HSE06 ΔSCF on r2SCAN+rVV10 geometries gives a Si atom (in C2H6NSi; bonded to H, N and C, and to O of the surface) of the adsorbed product of the step O-SiH(NMe2)2* → O-SiH(NMeCH2)* + HNMe2 (earlier: SiH(NMe2)3 binds at O-H and loses NMe2 as HNMe2) on a-SiO2 with OH coverage of 4.1 nm⁻² (surface coverage 0.69 nm⁻²) (remark: its lab check passed, but had no case like this; one small patch, and a learned potential made the glass; the surface is metastable, as it has a lower form; the product may have lower forms) a binding energy Eb of the silicon 2p3/2 level with respect to the vacuum level of the surface without adsorbates (calibrated to one measured line) of 107.76 eV and a Si 2p3/2 binding energy shift relative to the substrate peak of -1.15 eV.
transition-state theory on rev-vdW-DF2//r2SCAN+rVV10 predicts that the reaction AsH3(g) + Cl* → AsH2* + HCl(g) (exchange with a surface group; the two bonds swap partners) at a surface Si atom on chlorine-terminated Si(110) surface (cell area 1.25 nm²) (remark: not checked against measurements; includes the strain of a crowded layer) has a log10 of the barrier-crossing rate in s⁻¹ per vacant site from the gas phase at 400 °C and 1 Torr of -20.8, a log10 of the barrier-crossing rate in s⁻¹ per vacant site from the gas phase at 600 °C and 1 Torr of -15.6, a log10 of the barrier-crossing rate in s⁻¹ per vacant site from the gas phase at 800 °C and 1 Torr of -12.3 and a log10 of the barrier-crossing rate in s⁻¹ per vacant site from the gas phase at 1000 °C and 1 Torr of -10.0.
rev-vdW-DF2 predicts that SiN(C(CH3)(NCH3))(CH3)* → Me-amd* + Si* on Ru(10-15) (Me-amd: N,N'-dimethylacetamidinate) (remark: not checked against measurements) has a reaction energy at infinite separation of the adsorbed species of -0.46 eV.
HSE06 on r2SCAN geometries predicts that an O atom (bonded to 2 In, 1 Ga and 1 Zn; 3.45 Å from the defect) at an O vacancy (charge +2; the missing O was bonded to 2 In and 1 Zn; nearest metals In at 2.0 Å, In at 2.1 Å, Zn at 2.8 Å, Zn at 3.5 Å and Ga at 3.6 Å) in InGaZnO4 in the amorphous phase (remark: such values missed their lab check; a learned potential made the glass; includes a lasting rearrangement of the glass) has an electric quadrupole coupling constant C_Q of the O-17 nucleus of 3.15 MHz.
RPBE//rev-vdW-DF2 predicts that Pt–Cl bond breaking in PtCl* to yield Pt* and Cl* on Si-terminated PtSi(011) (crystal axes b < a < c) (remark: this method puts whole depositions too far uphill) has a reaction energy at infinite separation of the adsorbed species of -0.03 eV.
HSE06 ΔSCF predicts that an Al atom (bonded to 4 O at 1.75 to 1.84 Å; 2.3 Å from the defect's centre; 0.7 Å into the amorphous Al2O3 from the interface) at an O vacancy (charge 0; 0.4 Å into the amorphous Al2O3 from the interface) in a stack of a-Al2O3-coated a-InGaZnO4 (remark: atoms' shifts narrowly missed their lab check; one small model of the interface; includes a wider rearrangement of the stack; the frozen core made Al's shifts 12% off in test molecules) has an Al 2p core-level shift with respect to the mean binding energy in the interior of a-Al2O3 without the defect of 0.06 eV.
LDA on r2SCAN+rVV10 geometries gives Al(Hf) substitutional point defect at the 180° domain wall with (110) wall plane in FE orthorhombic Pca2_1 HfO2 (with the tetragonal pattern reversed and the polar layers in register, charge -1, defect at (0, 0, 0) of the non-polar parent's cell, one defect per 73 Å² of wall, wall moving with oxygen crossing the cation plane) (remark: not checked against measurements; depends on the cell's width) an energy barrier for moving the defect-free domain wall over the same wall area of 0.271 eV.
LDA gives polar orthorhombic (Pca21) HfO2 with Si on 6.25% of the cation sites ((001)-oriented film at -3% biaxial strain, single Hf30Si2O64 special quasirandom structure) (remark: not checked against measurements) a unit-cell dimension a of 5.051 Å, a b-axis lattice constant of 4.800 Å and a c lattice parameter of 5.093 Å.
PBEsol on r2SCAN+rVV10 geometries gives the 8-formula-unit perovskite SrHfO3 cell containing 1 Mg and 2 Ta in place of Hf atoms (lowest-energy configuration found, zero stress, space group P-1, pseudocubic axes with a ≤ b ≤ c) (remark: not checked against measurements) an average a-axis dynamical effective charge of tantalum of 6.94 e, an average Z*bb(Ta) of 6.41 e, a mean cc component of the Born effective charge tensor of Ta of 6.42 e, an average a-axis dynamical effective charge of hafnium of 5.72 e, an average Z*bb(Hf) of 5.82 e and a mean cc component of the Born effective charge tensor of Hf of 5.81 e.
ωB97M-V//r2SCAN+rVV10 predicts that H2 adsorbed on a full inhibitor layer of bis(dimethylamino)dimethylsilane (bound by SiMe2(NMe2)2 + H* → SiC4H12N* + C2H7N; 1.8 per nm²) on amorphous Al2O3 with 7.2×10¹⁴ OH/cm² (surface cell area 1.11 nm²) (remark: r2SCAN+rVV10 missed its lab check on layers' densities and losses; one patch of a glass that a learned potential made; the slab has a lower form) has a molecular adsorption energy (negative if bound) of -0.15 eV.
r2SCAN+rVV10 gives a surface Hf atom (bonded to 6 O, and to N of the adsorbate; 3.0 Å below the adsorbate-free surface's top heavy atom) beside reacted Zr(NMe2)4 (turned into C8H25N4Zr (with H from the slab, on Hf and O)) on a-HfO2 with OH coverage of 6.7 nm⁻² (surface coverage 0.84 nm⁻²) (remark: one small patch, and a learned potential made the glass; other products may be lower) a smallest bond length d(Hf–O) of 2.05 Å, a largest bonded Hf–O distance of 2.24 Å and a Hf–N(ads) bond length of 2.41 Å.
r²SCAN gives Ca-doped polar orthorhombic ZrO2 (Pca2₁) with Ca on 3.12% of cation sites and charge-compensating vacancies on 1.56% of O sites (ε = 0% (biaxial), (111) film, Zr31CaO63 SQS supercell, uniform P reversal along the tetragonal-mediated path) (remark: not checked against measurements) a transition-state energy for polarization switching, relative to the initial polar state of 31.8 meV per formula unit, an E_reversed − E_initial (dopants fixed in place) of 13.5 meV per formula unit and a Ps along c (ΔP/2) of 46.8 μC cm⁻².